In experiments on NaBr (Fm-3m), the surface energy is 0.178 J/m² ((001) face, extrapolated to 0 K, cleavage or contact angle). Calculations on the (110) surface of rock-salt NaBr (Fm-3m) (8.4 Å film) with PBE (remark: doubtful: it includes the strain energy of another functional's geometry) yield a surface energy of 0.24 J/m².
Calculations on F substituting for O (next to 1 Nb and 2 V) in VNbO4 (Imm2) (12.5% F) with vdW-DF-cx (remark: doubtful: the average over energy may be far from the value at the Fermi level itself, and can even change the other way) yield a density of states within about 0.4 eV of the Fermi level of 0.330 states/eV per atom and a spin polarisation near the Fermi level of 47.07 %.
Calculations on the (11-20) surface of LiGaS2 (P3m1) (15.2 Å film) with PBEsol yield a mean distance to the nearest neighbour of 2.257 Å, a distance between the film's outermost nuclei of 14.45 Å and a shortest distance between two atoms of 2.141 Å.
In the lab, bulk Bi2Te3 (R-3m) shows a smallest direct gap of 0.18 eV. Calculations on a sheet of Bi2Te3 (R-3m) (number of layers: 1) with HSE06@PBE yield a theoretical smallest direct gap of 1.812 eV.
With PBE, we obtain for TiNbGe2Si2 (C2) a density of states within about 0.2 eV of the Fermi level of 0.282 states/eV per atom.
Measurements on bulk GeSe2 (P21/c) find a band gap of 2.5 eV (crystalline). Calculations on the (110) face of cristobalite-like GeSe2 (I-42d) (6.1 Å slab) with HSE06@PBE yield a theoretical smallest direct gap of 2.019 eV.
With PBEsol, we obtain for V_Al^0 in In2GaAlN4 (P3m1) (supercell of 32 atoms) (remark: doubtful: the moment doesn't fit the electron count, so bands are partly filled on this k-mesh) a net spin moment of the cell of 2.401 μB and a largest spin moment on one atom of 0.414 μB.
With PBEsol, we obtain for the (001) face of CsReN2F2 (C2/c) (12.2 Å slab) a theoretical smallest direct gap of 1.632 eV.
Calculations on the (010) face of ordered W0.5Mo0.5 (Cmme) (4.4 Å slab) with PBEsol yield a work function of 4.57 eV.
With PBEsol, we obtain for V_Ni^0 (site 2 of 4) in FePtPd2Ni4 (Pmm2) (-0.5% equibiaxial strain parallel to (010) ({100} of the underlying tetragonal lattice), 32-atom simulation cell, pure elements as reservoirs) a formation energy of 1.49 eV.
Calculations on V_Hf^0 in Hf3Ru3BiAs2 (P3) (supercell of 27 atoms) with PBEsol yield a mean outward shift of the defect site's first shell of neighbours of -0.036 Å and a largest shift of a host atom of 0.552 Å.
With r2SCAN, we obtain for Au substituting for Ag in Li2AgSn (F-43m) (1 in 8) a substitution energy of -0.68 eV.